## Sr2PbO4 (Pbam), -0.75% uniaxial strain along [100]
PBEsol results
longest distance from Pb to its first shell of neighbours: 2.294 Å
mean transverse strain: 0.234 %

## lead zirconate titanate 50/50 (Pb₂ZrTiO₆) (Pmm2, no. 25), +1% equibiaxial strain in (010)
PBE results
longest distance from Pb to its first shell of neighbours: 2.942 Å
strain normal to the (010) plane: -0.680 %

## plumbous bromide (PbBr₂) (Cmce, no. 64), -1% equibiaxial strain in (001)
rev-vdW-DF2 results
longest distance from Pb to its first shell of neighbours: 3.053 Å

## lead metastannate (PbSnO₃) (Amm2, no. 38)
PBE results
longest distance from Pb to its first shell of neighbours: 2.656 Å

## Pb₃Ti₂SnO₉ (Pm, no. 6), [010] axis strained uniaxially by -0.8%
PBE results
longest distance from Pb to its first shell of neighbours: 2.952 Å
mean transverse strain: 0.396 %

## CaPb₂Zr₃O₉ (Amm2, no. 38), [010] axis strained uniaxially by -1%
PBEsol results
longest distance from Pb to its first shell of neighbours: 2.340 Å
mean transverse strain: 0.354 %

## Mg₂Pb₃S₄Se (Imm2, no. 44), +2% equibiaxial strain in (001)
PBEsol results
longest distance from Pb to its first shell of neighbours: 3.147 Å
strain normal to the (001) plane: -1.330 %

## Pb₃F₅I (Cmc2₁, no. 36)
PBEsol results
longest distance from Pb to its first shell of neighbours: 2.876 Å